With HSE, we obtain for a (11-20) slab of cesium scandium sulfide CsScS<sub>2</sub> in P6<sub>3</sub>/mmc, no. 194 (9.6 Å thick) a specific surface energy of 0.4 J m-2.
With r2SCAN+rVV10, we obtain for boron-site gallium in B<sub>2</sub>CRh<sub>2</sub>Th in I4/mmm, no. 139 (on 1 of 10 sublattice sites) (remark: doubtful: it includes the strain energy of another functional's geometry) a substitution energy of 1.8 eV.
With GGA-PBEsol, we obtain for Y2FeGa6 in Fm-3m a DOS within ~0.2 eV of E<sub>F</sub> of 0.543 states/eV per atom, a spin polarization P close to the Fermi level of -51.17 %, a Hill-averaged shear modulus G<sub>H</sub> of 36.44 GPa, a Hill-averaged Young's modulus of 96.97 GPa, an elastic stiffness c11 of 205.5 GPa and an elastic stiffness c12 of 40.17 GPa.
Calculations on a neutral carbon-on-nitrogen antisite (site 1 of 2) in ordered Hf<sub>2.5</sub>Zr<sub>0.5</sub>C<sub>2</sub>N in P3m1, no. 156 (cell size N<sub>atoms</sub> = 48) with optB88-vdW yield a DOS within ~0.4 eV of E<sub>F</sub> of 0.174 states/eV per atom.
With SOGGA11, we obtain for zirconium-site cadmium (15-fold site) in D88 Si<sub>3</sub>Zr<sub>5</sub> (on 1 of 20 sublattice sites) a DOS within ~0.4 eV of E<sub>F</sub> of 0.545 states/eV per atom.
Calculations on a neutral rhodium-on-platinum antisite in scandium rhodium platinum boride ScRh<sub>2</sub>PtB in P4/mmm, no. 123 (pure-element reservoirs, 30-atom supercell) with GGA-PBEsol yield an energy of formation of 0.1 eV.
Calculations on a (100) slab of Ba-Ga-Al compound BaGa<sub>3</sub>Al in I4mm, no. 107 (13.6 Å thick) with MACE-MPA-0 (machine-learned potential) yield a specific surface energy of 0.6 J m-2.
With LDA, we obtain for Pb<sub>3</sub>S<sub>2</sub>Se in Immm, no. 71 a computed energy band gap of 0.2 eV.
Calculations on a (100) slab of AsCa<sub>2</sub>NZn in P2<sub>1</sub>/m, no. 11 (19.0 Å thick) with HSE yield an E<sub>vac</sub> − E<sub>CBM</sub> of 1.5 eV.
With HSE, we obtain for silicon-site gold in ilmenite-type zinc metasilicate (on 1 of 8 sublattice sites) (remark: doubtful) a computed maximum bandgap in the neighbourhood of the Fermi energy of 2.123 eV.
Calculations on a (100) slab of scandium copper boride ScCuB in Cmcm, no. 63 (6.8 Å thick) with GGA-PBEsol yield a specific surface energy of 2.4 J m-2.
Calculations on the (100) surface of Hf2Co2In in P4/mbm (3.5 Å film) with r²SCAN yield a DOS within ~0.2 eV of E<sub>F</sub> of 0.798 states/eV per atom.
Calculations on a (11-20) slab of Al<sub>2</sub>In<sub>2</sub>N<sub>3</sub>P in P3m1, no. 156 (6.8 Å thick) with r²SCAN yield a ⟨d<sub>NN</sub>⟩ of 1.986 angstrom, a vertical distance between the film's topmost and bottommost nuclei of 6.942 angstrom and a shortest interatomic contact of 1.770 angstrom.
With r2SCAN+D3(BJ), we obtain for the palladium platinum indium fluoride PdPtIn<sub>2</sub>F<sub>12</sub> in C2/m, no. 12 an average bond length from Pt to its 6 closest atoms of 1.963 angstrom and an average bond length from Pd to its 6 closest atoms of 2.172 angstrom.
Calculations on the scandium hafnium platinum silicide ScHfPt<sub>4</sub>Si<sub>2</sub> in Amm2, no. 38 with r²SCAN yield a DOS within ~0.4 eV of E<sub>F</sub> of 0.301 states/eV per atom.
With GGA-PBEsol, we obtain for a (001) slab of silver arsenide AgAs<sub>2</sub> in P2<sub>1</sub>/c, no. 14 (7.7 Å thick) (remark: doubtful) a work function φ of 4.9 eV.